Computed values

formula, symmetry, system, method, magnetic moment [μ_B/atom]
Li5NiOF5, P4/mmm, -, PBE+U, 0.00
CeC₃O₆H₃, "R3m, No. 160", "biaxial ε∥ = +1%, (0001) plane", r2SCAN, 0.08